Task: estimate the r2SCAN result for an O atom (bonded to 3 In; 2.67 Å from the defect) at interstitial H (charge -1; as H on metal; nearest metals In at 1.8 Å, In at 1.9 Å, Zn at 2.9 Å, In at 3.0 Å and In at 3.2 Å) in a-InZnO (In:Zn = 2:1) (remark: not checked against measurements; a learned potential made the glass; usually not the lowest form at this charge; without the cell's charged background, about 0.2 eV higher per unit of positive charge; with the core hole its sign may differ).
Answer: initial-state O 1s binding energy relative to the average for oxygen in the defect-free film 0.24 eV and initial-state O 1s core-level binding energy shift relative to the same atom in the defect-free structure 0.06 eV

Task: estimate the r2SCAN result for an O atom (bonded to 3 Ga and 1 Zn; to 2 Ga and 1 Zn without the defect; 2.79 Å from the defect) at an O vacancy holding one H (charge -1; as H on metal; the missing O was bonded to 3 Ga; nearest metals Ga at 1.2 Å, Ga at 1.8 Å, Ga at 2.8 Å, Ga at 2.9 Å and Zn at 3.5 Å) in a-GaZnO (Ga:Zn = 2:1) (remark: not checked against measurements; a learned potential made the glass; metals trap two of the electrons; without the cell's charged background, about 0.2 eV higher per unit of positive charge; with the core hole its sign may differ).
Answer: initial-state O 1s binding energy relative to the average for oxygen in the defect-free film -0.31 eV and initial-state O 1s core-level binding energy shift relative to the same atom in the defect-free structure 0.20 eV

Q: What does r2SCAN give for an O atom (bonded to 2 Ga and 1 Zn; 2.98 Å from the defect) at an O vacancy (charge +2; the missing O was bonded to 1 Ga and 2 Zn; nearest metals Ga at 2.3 Å, Zn at 2.4 Å, Zn at 2.9 Å, Ga at 2.9 Å and Ga at 3.1 Å) in a-GaZnO (Ga:Zn = 1:1) (remark: not checked against measurements; a learned potential made the glass; without the cell's charged background, about 0.2 eV higher per unit of positive charge; with the core hole its sign may differ)?
A: The initial-state O 1s binding energy relative to the average for oxygen in the defect-free film is 0.36 eV and the initial-state O 1s core-level binding energy shift relative to the same atom in the defect-free structure is 0.57 eV.

Task: estimate the r2SCAN result for an O atom (bonded to 3 Ga; 1.81 Å from the defect) at an O vacancy (charge +2; the missing O was bonded to 3 Ga; nearest metals Ga at 2.2 Å, Ga at 2.4 Å, Ga at 2.5 Å, Ga at 2.5 Å and Ga at 2.8 Å) in a-GaZnO (Ga:Zn = 5:1) (remark: not checked against measurements; a learned potential made the glass; includes a lasting rearrangement of the glass; without the cell's charged background, about 0.2 eV higher per unit of positive charge; with the core hole its sign may differ).
Answer: initial-state O 1s binding energy relative to the average for oxygen in the defect-free film -0.15 eV and initial-state O 1s core-level binding energy shift relative to the same atom in the defect-free structure -0.64 eV